formula & space group & system & functional & remark & result \\
\hline
CrV₅ & P6₃/mmc & neutral v_V center (12-fold site), 36-atom cell & BEEF-vdW & - & density of states within about 0.4 eV of the Fermi level 0.944 states/eV per atom \\
Sc₂YN₃ & P4/nmm & - & DFT-LDA & - & theoretical band gap 0.00 eV \\
Tl₃AsSe₂S & Cm & - & PET-OMAD-S (machine-learned potential) & - & transverse speed of sound in a polycrystal 0.918 km/s; elastic Debye temperature 102.7 K \\
K₆H₄ClF & C2/m & - & vdW-DF3-opt1 & - & energy of mixing from K3H2F and K3H2Cl in the P-3m1 structure 14.18 meV/atom \\
Au₃Mn & P6₃/mmc & (0001) facet, 7.0 Å film & HSE06 hybrid DFT & not the ground state & theoretical band gap 0.00 eV \\
InZnLa & P6₃mc & Pb_In center, 1 in 8 & HSE06 hybrid DFT & - & density of states within about 0.4 eV of the Fermi level 0.324 states/eV per atom \\
ZrSSe & Pmn2₁ & - & r2SCAN+D3(BJ) & - & theoretical smallest direct gap 1.072 eV \\
AuLa₂P₂O & C2/m & (110) facet, 8.0 Å film & DFT (PBEsol) & - & ionization potential 3.06 eV \\
NaCl-type PuSb & - & (001) facet, 12.3 Å film & BLYP & - & work function 3.90 eV \\
YB₄ & P4/mbm & N_B center (site 1 of 3), 1 in 32 & DFT-LDA & doubtful: it includes the strain energy of another functional's geometry & substitution energy 1.66 eV \\
Cs₂SeF₂Cl₄ & I4/mmm & Al_Se center, 1 in 4 & AM05 & doubtful & net spin moment of the cell 0.000 μB; largest spin moment on one atom 0.000 μB \\
NiPt₃Fe₄ & P4/mmm & (110) facet, 9.4 Å film & DFT (PBEsol) & - & density of states within about 0.2 eV of the Fermi level 0.834 states/eV per atom; spin polarisation near the Fermi level -53.29 %; largest spin moment on one atom 3.131 μB \\
Al₃Ga₂InAs₆ & Pmm2 & neutral Asᵢ center, 24-atom cell, from the pure elements & rVV10 & doubtful: it includes the strain energy of another functional's geometry & formation energy 3.37 eV \\
Al₄Ir₂Mn & R3̄m & (0001) facet, 20.1 Å film & r2SCAN meta-GGA & - & surface energy 1.79 J/m² \\
Pt5Al3 & Pbam & Au substituting for Pt (next to 5 Al and 7 Pt), 1 in 20 & HSE06 hybrid DFT & - & density of states within about 0.4 eV of the Fermi level 0.252 states/eV per atom \\
Ga₃In₅N₈ & Pm & P_N center (site 7 of 8), 1 in 16 & DD-RSH-CAM & - & theoretical widest gap near the Fermi level 0.458 eV; theoretical gap between filled and empty levels 0.458 eV \\